Calculated properties

## TiMnIrZn, (110) film, about 8 Å thick, with Hf for the outermost Ti
r2SCAN results
magnetic moment: 0.8 μB per atom

## Cu4In4Se7S in Imm2
PBEsol results
energy relative to the composition-weighted average of CuInS2 and CuInSe2 in their P-4m2 forms: 2.766 meV atom⁻¹

## S3Se2SnTeW2, two-dimensional (2D) nanosheet
r2SCAN+rVV10 results
remark: doubtful
DOS within ~0.4 eV of EF: 0.246 states/eV per atom

## MgHg2Se3 in Cm
PET-MAD-S 1.6 (machine-learned potential) results
bulk modulus K: 46 GPa

## BaCaO6RuSr in F-43m
SevenNet-0 (machine-learned potential) results
remark: not the ground state
mean atomic volume: 15 A^3/atom

## NbS6Sn2 in C2/m, two-dimensional (2D) nanosheet, N = 2 layers
rVV10 results
calculated band gap: 0.0 eV

## Ir4Ta3W in Pmmm, Cu_{Ir} defect (next to 4 Ir and 8 Ta), substituted fraction x = 1/16
r2SCAN results
substitution energy: 1.5 eV

## MoS3SeW in P2/m, two-dimensional (2D) nanosheet, N = 2 layers
r2SCAN+D3(BJ) results
cleaving energy: 0.5 J/m2

## La4LuO9Sc in Cm, Se_{O} defect (site 7 of 9), substituted fraction x = 1/18
PBEsol results
average nearest-neighbor distance at the 3-coordinate dopant site: 2.660 Å
lattice volume change on a per-atom basis: 8.835 %

## Cd2Hg4MgTe7 in P1, Ag_{Hg} defect (site 2 of 4), substituted fraction x = 1/8
HSE06 results
calculated widest gap in the density of states around EF: 0.765 eV
calculated E_LUMO − E_HOMO: 0.000 eV

## AgPt6Sn in P4/mmm, N_{i}[0] defect, periodic cell with 32 atoms
N12 results
DOS within ~0.4 eV of EF: 0.727 states/eV per atom

## Na2Ta2SeS3 in P3m1, (11-20) surface, 5.1 Å film
HISS results
remark: doubtful: the run may have ended in a false, metastable or unconverged electronic or spin state
calculated minimum direct energy gap: 0.654 eV

## AsNb3Te3 in P6_3/m, Se_{Te} defect, substituted fraction x = 1/18
r2SCAN results
substitution energy: -0.7 eV

## AlLa5Mg4 in P4/mmm, (110) facet, film thickness 5.5 Å
BEEF-vdW results
DOS within ~0.2 eV of EF: 1.628 states/eV per atom

## BaCo2Ga5 in Immm
PBEsol results
mean atomic volume: 18 A^3/atom

## Cd3MgSe3Te in P3m1, (11-20) facet, film thickness 8.7 Å
HISS results
calculated band gap: 2.7 eV

## Mg2STe in Cm
HSE06 results
Voigt–Reuss–Hill shear modulus: 15.87 GPa
Hill Young's modulus EH: 42.64 GPa
energy relative to the composition-weighted average of MgTe and MgS in their P63mc forms: 55.85 meV atom⁻¹
Poisson's ratio (Hill): 0.343
polycrystalline P-wave velocity: 4.610 km/s
S-wave velocity of the polycrystalline material: 2.253 km/s

## AsBa2 in Pnma, Sn_{As} defect, substituted fraction x = 1/8
r2SCAN results
substitution energy: 0.9 eV

## Ge2NpPd2 in I4/mmm, (100) facet, film thickness 4.1 Å
mBEEF results
workfunction: 4.3 eV

## Cu5RuTi6 in Cmm2
r2SCAN results
a-axis length: 4.371 Å
lattice parameter b: 13.15 Å
c lattice constant: 5.952 Å
D_calc: 6.856 g/cm3
mean nearest-neighbour distance: 2.549 Å
shortest interatomic contact: 2.530 Å

## Hf2Pd2Cu2InGa in P-4m2, neutral Hf vacancy (14-fold site), 32-atom cell
HSE06 results
DOS within ~0.4 eV of EF: 0.310 states/eV per atom

## GaNiRuV in I-4m2
PBEsol results
remark: without LO-TO splitting
highest Γ-point phonon frequency: 262 cm⁻¹

## Hf2In in P21/m
HSE06 results
mean atomic volume: 22 A^3/atom

## Zr8Ni2AlGa in P422
WC results
DOS within ~0.4 eV of EF: 1.307 states/eV per atom